trigonal IrLiCs2H6 (P-3m1) was studied in DFT (r2SCAN), where its closest Ir–H contact distance equals 1.68 Å, its closest Li–H contact distance equals 2.04 Å and its closest Cs–H contact distance equals 3.18 Å.
Within DFT (r2SCAN), rhombohedral Ga4Rh2CoY (R-3m) is found to have a closest Co–Ga contact distance of 2.49 Å, a closest Rh–Ga contact distance of 2.51 Å and a closest Y–Ga contact distance of 2.97 Å.
orthorhombic WNpCsO6 (Imma) was studied in r2SCAN+U, where its closest W–O contact distance equals 1.91 Å, its closest Np–O contact distance equals 2.10 Å and its closest Cs–O contact distance equals 3.38 Å.
monoclinic Y2NBrCl2 (C2/m) was studied in r2SCAN+rVV10, where its closest Y–N contact distance equals 2.23 Å, its closest Y–Cl contact distance equals 2.73 Å and its closest Y–Br contact distance equals 2.89 Å.